Simulation summary

r²SCAN ΔSCF on r²SCAN+rVV10 geometries run on amorphous Al2O3 surface with OH at an areal density of 7.2 nm⁻², surface Al atom (bonded to 4 O, and to N of the adsorbate; 1.7 Å below the adsorbate-free surface's top heavy atom) beside intact adsorbed SiMe2(NMe2)2, adsorbed at a surface density of 0.90 × 10¹⁴ per cm² (remark: its lab check passed, but had no case like this; one small patch, and a learned potential made the glass; the surface is metastable, as it has a lower form) finished: Al 2p3/2 core-level shift with respect to the substrate line = 0.77 eV, Al 2p3/2 initial-state shift vs. the substrate line = 0.79 eV, relaxation contribution to the Al 2p3/2 chemical shift with respect to the substrate peak = -0.02 eV